{"formula": "Al2O4Sr", "sg": "C2", "xc": "GAM", "shear modulus (Hill average) [GPa]": 42.88, "Young's modulus (Hill average) [GPa]": 109.2, "Poisson's ratio (Hill average)": 0.274, "longitudinal speed of sound in a polycrystal [km/s]": 6.358, "transverse speed of sound in a polycrystal [km/s]": 3.550, "elastic Debye temperature [K]": 484.4}
{"formula": "Al4Cu4In3Sc4Sn", "sg": "Immm", "xc": "MACE-MPA-0 (machine-learned potential)", "shear modulus (Hill average) [GPa]": 47.62, "Young's modulus (Hill average) [GPa]": 119.1, "highest zone-centre vibration of the computed cell [cm⁻¹]": 290.3, "energy of mixing from ScCuAlSn and ScCuAlIn in the Pmmm structure [meV/atom]": -1.311, "Poisson's ratio (Hill average)": 0.250, "longitudinal speed of sound in a polycrystal [km/s]": 4.970}
{"formula": "InNi8", "sg": "I4/mmm", "xc": "PET-OMat-S (machine-learned potential)", "shear modulus (Hill average) [GPa]": 70.42, "Young's modulus (Hill average) [GPa]": 186.6, "elastic constant C11 [GPa]": 290.2, "elastic constant C12 [GPa]": 95.71, "elastic constant C13 [GPa]": 148.1, "elastic constant C33 [GPa]": 237.6}
{"formula": "CsRbCa2H6", "sg": "Fm-3m", "xc": "PET-OMat-S+D3(BJ) (machine-learned potential)", "shear modulus (Hill average) [GPa]": 21.21, "Young's modulus (Hill average) [GPa]": 49.70, "highest zone-centre vibration of the computed cell [cm⁻¹]": 1298, "energy of mixing from RbCaH3 and CsCaH3 in the Pm-3m structure [meV/atom]": 0.919, "Poisson's ratio (Hill average)": 0.172, "longitudinal speed of sound in a polycrystal [km/s]": 4.422}
{"formula": "Co2Pt2Ni3", "sg": "C2/m", "xc": "EAM (force field)", "shear modulus (Hill average) [GPa]": 59.89, "Young's modulus (Hill average) [GPa]": 163.6, "Poisson's ratio (Hill average)": 0.366, "longitudinal speed of sound in a polycrystal [km/s]": 4.526, "transverse speed of sound in a polycrystal [km/s]": 2.083, "elastic Debye temperature [K]": 307.3}
{"formula": "C12Hf3Si6WZr2", "sg": "P31m", "xc": "PET-OMat-S (machine-learned potential)", "shear modulus (Hill average) [GPa]": 61.10, "Young's modulus (Hill average) [GPa]": 163.4, "highest zone-centre vibration of the computed cell [cm⁻¹]": 808.3, "energy of mixing from HfZrSi2C4 and HfWSi2C4 in the P3m1 structure [meV/atom]": -21.27, "Poisson's ratio (Hill average)": 0.337, "longitudinal speed of sound in a polycrystal [km/s]": 6.218}
{"formula": "MnSi2Zr6", "sg": "P-62m", "xc": "PET-OMat-S (machine-learned potential)", "shear modulus (Hill average) [GPa]": 49.60, "Young's modulus (Hill average) [GPa]": 129.7, "elastic constant C11 [GPa]": 177.9, "elastic constant C12 [GPa]": 72.45, "elastic constant C13 [GPa]": 91.72, "elastic constant C33 [GPa]": 145.1}
{"formula": "AlBa6O12Sc3", "sg": "Amm2", "xc": "SevenNet-0 (machine-learned potential)", "shear modulus (Hill average) [GPa]": 37.77, "Young's modulus (Hill average) [GPa]": 99.50, "highest zone-centre vibration of the computed cell [cm⁻¹]": 655.6, "energy of mixing from Ba3Al2O6 and Ba3Sc2O6 in the I4/mmm structure [meV/atom]": -0.538, "Poisson's ratio (Hill average)": 0.317, "longitudinal speed of sound in a polycrystal [km/s]": 5.153}
{"formula": "Co3Cu", "sg": "P4/mmm", "xc": "MEAM (force field)", "shear modulus (Hill average) [GPa]": 78.52, "Young's modulus (Hill average) [GPa]": 206.5, "elastic constant C11 [GPa]": 304.8, "elastic constant C12 [GPa]": 104.9, "elastic constant C13 [GPa]": 147.2, "elastic constant C33 [GPa]": 264.9}
{"formula": "O6SnSr2Zr", "sg": "P2_1/c", "xc": "PBEsol", "shear modulus (Hill average) [GPa]": 84.34, "Young's modulus (Hill average) [GPa]": 214.8, "Poisson's ratio (Hill average)": 0.273, "longitudinal speed of sound in a polycrystal [km/s]": 6.741, "transverse speed of sound in a polycrystal [km/s]": 3.766}
{"formula": "Ag7Co9", "sg": "P3m1", "xc": "EAM (force field)", "shear modulus (Hill average) [GPa]": 48.09, "Young's modulus (Hill average) [GPa]": 129.8, "elastic constant C11 [GPa]": 215.2, "elastic constant C12 [GPa]": 124.1, "elastic constant C13 [GPa]": 96.81, "elastic constant C33 [GPa]": 230.0}
{"formula": "SrCa3Pt2Cu2Al8", "sg": "Cm", "xc": "PET-OMat-S (machine-learned potential)", "shear modulus (Hill average) [GPa]": 36.88, "Young's modulus (Hill average) [GPa]": 91.47, "highest zone-centre vibration of the computed cell [cm⁻¹]": 326.0, "energy of mixing from Sr2PtCuAl4 and Ca2PtCuAl4 in the Amm2 structure [meV/atom]": 5.025, "Poisson's ratio (Hill average)": 0.240, "longitudinal speed of sound in a polycrystal [km/s]": 4.739}
{"formula": "FeIr2Pd", "sg": "R-3m", "xc": "SevenNet-l3i5 (machine-learned potential)", "shear modulus (Hill average) [GPa]": 83.86, "Young's modulus (Hill average) [GPa]": 227.0, "elastic constant C11 [GPa]": 484.8, "elastic constant C12 [GPa]": 240.4, "elastic constant C13 [GPa]": 151.2, "elastic constant C33 [GPa]": 339.6}
{"formula": "Hf3InTi2", "sg": "Cmmm", "xc": "PET-OMAD-S (machine-learned potential)", "shear modulus (Hill average) [GPa]": 36.82, "Young's modulus (Hill average) [GPa]": 98.20, "Poisson's ratio (Hill average)": 0.334, "longitudinal speed of sound in a polycrystal [km/s]": 3.760, "transverse speed of sound in a polycrystal [km/s]": 1.879, "elastic Debye temperature [K]": 232.0}
{"formula": "As2Ga5SbSe3", "sg": "Pmm2", "xc": "PET-OMAD-S (machine-learned potential)", "shear modulus (Hill average) [GPa]": 23.25, "Young's modulus (Hill average) [GPa]": 58.67, "highest zone-centre vibration of the computed cell [cm⁻¹]": 268.3, "energy of mixing from Ga5As3Se3 and Ga5Sb3Se3 in the Pmm2 structure [meV/atom]": 6.325, "Poisson's ratio (Hill average)": 0.262, "longitudinal speed of sound in a polycrystal [km/s]": 3.720}
{"formula": "NiSi2Y2", "sg": "C2/m", "xc": "SevenNet-l3i5 (machine-learned potential)", "shear modulus (Hill average) [GPa]": 46.54, "Young's modulus (Hill average) [GPa]": 120.5, "Poisson's ratio (Hill average)": 0.294, "longitudinal speed of sound in a polycrystal [km/s]": 5.584, "transverse speed of sound in a polycrystal [km/s]": 3.015, "elastic Debye temperature [K]": 375.6}
{"formula": "PdRuSc2", "sg": "P4/mmm", "xc": "PET-MAD-S 1.6 (machine-learned potential)", "shear modulus (Hill average) [GPa]": 58.92, "Young's modulus (Hill average) [GPa]": 150.3, "elastic constant C11 [GPa]": 217.0, "elastic constant C12 [GPa]": 49.98, "elastic constant C13 [GPa]": 68.47, "elastic constant C33 [GPa]": 194.4}
{"formula": "Ti3Sn5O16", "sg": "C2", "xc": "rigid-ion Morse (force field)", "shear modulus (Hill average) [GPa]": 111.0, "Young's modulus (Hill average) [GPa]": 283.3, "highest zone-centre vibration of the computed cell [cm⁻¹]": 839.1, "energy of mixing from TiO2 and SnO2 in the Pbcn structure [meV/atom]": 4.072, "Poisson's ratio (Hill average)": 0.277, "longitudinal speed of sound in a polycrystal [km/s]": 7.692}
{"formula": "Au2BrCs3", "sg": "P4/mmm", "xc": "PET-OMat-S (machine-learned potential)", "shear modulus (Hill average) [GPa]": 6.72, "Young's modulus (Hill average) [GPa]": 16.69, "elastic constant C11 [GPa]": 21.93, "elastic constant C12 [GPa]": 5.28, "elastic constant C13 [GPa]": 4.77, "elastic constant C33 [GPa]": 23.29}
{"formula": "Ti8Co5Ir3", "sg": "I4/mmm", "xc": "PET-OMat-S (machine-learned potential)", "shear modulus (Hill average) [GPa]": 63.05, "Young's modulus (Hill average) [GPa]": 168.7, "highest zone-centre vibration of the computed cell [cm⁻¹]": 330.7, "Poisson's ratio (Hill average)": 0.338, "longitudinal speed of sound in a polycrystal [km/s]": 5.286, "transverse speed of sound in a polycrystal [km/s]": 2.615}
{"formula": "TiSi3C4", "sg": "P3m1", "xc": "MACE-MPA-0 (machine-learned potential)", "shear modulus (Hill average) [GPa]": 95.33, "Young's modulus (Hill average) [GPa]": 247.0, "elastic constant C11 [GPa]": 382.9, "elastic constant C12 [GPa]": 136.6, "elastic constant C13 [GPa]": 94.06, "elastic constant C33 [GPa]": 397.7}
{"formula": "HgS3SeZn3", "sg": "R3m", "xc": "PET-MAD-S 1.6+D3(BJ) (machine-learned potential)", "shear modulus (Hill average) [GPa]": 25.87, "Young's modulus (Hill average) [GPa]": 68.88, "elastic constant C11 [GPa]": 104.8, "elastic constant C12 [GPa]": 48.02, "elastic constant C13 [GPa]": 44.62, "elastic constant C33 [GPa]": 130.4}
{"formula": "N7Nb4TaV2", "sg": "P-6m2", "xc": "vdW-DF3-opt1", "shear modulus (Hill average) [GPa]": 229.2, "Young's modulus (Hill average) [GPa]": 559.5, "elastic constant C11 [GPa]": 599.5, "elastic constant C12 [GPa]": 205.3, "elastic constant C13 [GPa]": 147.6}
{"formula": "AuBaGa", "sg": "P2_13", "xc": "PET-OMAD-S (machine-learned potential)", "shear modulus (Hill average) [GPa]": 5.75, "Young's modulus (Hill average) [GPa]": 16.62, "elastic constant C11 [GPa]": 52.06, "elastic constant C12 [GPa]": 48.06, "elastic constant C44 [GPa]": 11.27, "Poisson's ratio (Hill average)": 0.444}
{"formula": "Cs2AgCl7", "sg": "I4/mmm", "xc": "PBEsol", "shear modulus (Hill average) [GPa]": 6.27, "Young's modulus (Hill average) [GPa]": 16.49, "elastic constant C11 [GPa]": 23.66, "elastic constant C12 [GPa]": 18.87, "elastic constant C13 [GPa]": 2.92}
{"formula": "Hf2Se3", "sg": "P2_1/m", "xc": "PET-MAD-S 1.6 (machine-learned potential)", "shear modulus (Hill average) [GPa]": 41.44, "Young's modulus (Hill average) [GPa]": 103.4, "Poisson's ratio (Hill average)": 0.247, "longitudinal speed of sound in a polycrystal [km/s]": 3.775, "transverse speed of sound in a polycrystal [km/s]": 2.188, "elastic Debye temperature [K]": 255.0}
{"formula": "LiPbRhZr", "sg": "F-43m", "xc": "PBEsol", "shear modulus (Hill average) [GPa]": 58.87, "Young's modulus (Hill average) [GPa]": 153.0, "elastic constant C11 [GPa]": 178.8, "elastic constant C12 [GPa]": 101.2, "elastic constant C44 [GPa]": 77.87}
{"formula": "Fe5Co2", "sg": "R-3m", "xc": "EAM (force field)", "shear modulus (Hill average) [GPa]": 74.11, "Young's modulus (Hill average) [GPa]": 195.7, "elastic constant C11 [GPa]": 318.1, "elastic constant C12 [GPa]": 129.5, "elastic constant C13 [GPa]": 97.73, "elastic constant C33 [GPa]": 347.4}
{"formula": "Y3Cu2AgAl3", "sg": "P-6", "xc": "PET-MAD-S 1.6 (machine-learned potential)", "shear modulus (Hill average) [GPa]": 46.01, "Young's modulus (Hill average) [GPa]": 115.3, "highest zone-centre vibration of the computed cell [cm⁻¹]": 285.0, "energy of mixing from YAgAl and YCuAl in the P-62m structure [meV/atom]": -5.635, "Poisson's ratio (Hill average)": 0.253, "longitudinal speed of sound in a polycrystal [km/s]": 5.077}
{"formula": "CoNi2Cu", "sg": "P4/mmm", "xc": "PET-OMat-S (machine-learned potential)", "shear modulus (Hill average) [GPa]": 83.46, "Young's modulus (Hill average) [GPa]": 217.1, "elastic constant C11 [GPa]": 321.1, "elastic constant C12 [GPa]": 74.72, "elastic constant C13 [GPa]": 148.3, "elastic constant C33 [GPa]": 245.5}
{"formula": "Ca3Sr7", "sg": "C2/m", "xc": "PET-OMAD-S (machine-learned potential)", "shear modulus (Hill average) [GPa]": 7.05, "Young's modulus (Hill average) [GPa]": 17.96, "Poisson's ratio (Hill average)": 0.274}
{"formula": "BaRuY3", "sg": "Pmma", "xc": "PET-MAD-S 1.6 (machine-learned potential)", "shear modulus (Hill average) [GPa]": 16.10, "Young's modulus (Hill average) [GPa]": 39.45, "Poisson's ratio (Hill average)": 0.225, "longitudinal speed of sound in a polycrystal [km/s]": 3.055, "transverse speed of sound in a polycrystal [km/s]": 1.820, "elastic Debye temperature [K]": 184.2}